Calculated properties

Calculations on a freestanding (111)-oriented monoclinic HfO₂ (P21/c) thin film with a thickness of 5 cation layers (F substituted for O at 2 F per O, 1 O replaced per 49 Å² on each face) with one-shot HSE06 on r2SCAN+rVV10 orbitals and geometries (remark: not checked against measurements) yield a surface energy (mean of both faces, relative to the crystal and free HF and H2O at 0 K) of 0.61 J/m2, an energy relative to the bulk monoclinic (P21/c) phase and free HF and H2O at 0 K of 186.4 meV per cation, an energy change from the bare film (per O replaced by 2 F, taking up HF and giving off H2O, negative if favorable) of -2.233 eV and a change in ionisation energy from the bare film (from the bulk band edge, mean of both faces) of 0.67 eV.
Calculations on a freestanding (111)-oriented monoclinic ZrO₂ (P21/c) thin film with a thickness of 5 cation layers (1 NH₃(ads) per side per cell, cell area 49 Å²) with r2SCAN+rVV10 (remark: not checked against measurements) yield a surface energy (mean of both faces, relative to the crystal and free NH3 at 0 K) of 1.06 J/m2, an energy relative to the bulk monoclinic (P21/c) phase and free NH3 at 0 K of 328.4 meV per cation and an energy change from the bare film (per NH3 taken up, negative if favorable) of -1.539 eV.
With PBEsol on r2SCAN+rVV10 geometries, we obtain for a Pca2_1 Hf₀.₅Zr₀.₅O₂ (111) slab in vacuum (3 cation layers) (P ∥ c, alt. Hf/Zr planes, F⁻ ads. on (+) face, O swapped for F on (−) face, 1 each per 45 Å²) (remark: not checked against measurements) a surface energy (mean of both faces, relative to the crystal and free HF and H2O at 0 K) of 0.81 J/m2, an energy relative to the bulk monoclinic (P21/c) phase and free HF and H2O at 0 K of 439.6 meV per cation, an energy of the crystal that it was cut from relative to the bulk monoclinic (P21/c) phase of 55.2 meV per cation, an energy change from the bare film (per pair of charges put on the faces, taking up HF and giving off H2O, negative if favorable) of -2.660 eV and a vacuum level at the polarization's positive face minus that at its negative face of 0.34 eV.